Simulation summary

PBEsol predicts that SnPb2SeTe2(10-10) (P-3m1, no. 164) (11.5 Å film) has a surface energy of 0.44 J/m2. PBEsol predicts that NbCo6Ge6(10-11) (P6/mmm, no. 191) (7.5 Å film) has a surface energy of 1.80 J/m2. PBEsol predicts that Zn2SSe(010) (Pmc2_1, no. 26) (13.7 Å film) (remark: doubtful: it includes the strain energy of another functional's geometry) has a surface energy of 0.46 J/m2. PBEsol predicts that HfTiSi2(010) (P2_1/m, no. 11) (7.4 Å film) (remark: doubtful: it includes the strain energy of another functional's geometry) has a surface energy of 2.10 J/m2. PET-OMAD-S (machine-learned potential) gives In2GaP3(100) (Imm2, no. 44) (8.0 Å film) a surface energy of 0.72 J/m2. CHGNet 0.3.0 (machine-learned potential) predicts that NiCuO4(110) (Imma, no. 74) (4.0 Å film) has a surface energy of 0.53 J/m2. PBEsol predicts that the (110) surface of beta-LiAl (Fd-3m) (4.5 Å film) has a surface energy of 0.78 J/m2. r²SCAN predicts that Sc2CSe(11-20) (R3m, no. 160) (7.6 Å film) has a surface energy of 0.76 J/m2. PBEsol predicts that NiAs-type PtSn(10-10) (10.7 Å film) has a surface energy of 1.08 J/m2. PET-MAD-S 1.6 (machine-learned potential) predicts that beta-PdCu(110) (18.8 Å film) has a surface energy of 1.65 J/m2. PBE predicts that YF3(10-10) (P-3m1, no. 164) (13.6 Å film) has a surface energy of 0.35 J/m2. Experiment gives MgO (Fm-3m) a mean surface energy of 1 J/m² (298 K, in vacuum). LDA predicts that B4 MgO(10-10) (14.3 Å film) (remark: doubtful: it includes the strain energy of another functional's geometry) has a surface energy of 1.49 J/m2. PET-OMat-S (machine-learned potential) gives Ni2SiGe(010) (Pmc2_1, no. 26) (11.5 Å film) a surface energy of 1.79 J/m2. PBEsol predicts that Al5P3As2(11-20) (R3m, no. 160) (3.9 Å film) has a surface energy of 0.74 J/m2. PET-MAD-S 1.6 (machine-learned potential) gives VBGe2(11-20) (P3m1, no. 156) (3.6 Å film) a surface energy of 0.62 J/m2. PBEsol gives ZrCuSiAs(100) (P4/nmm, no. 129) (3.6 Å film) a surface energy of 1.66 J/m2.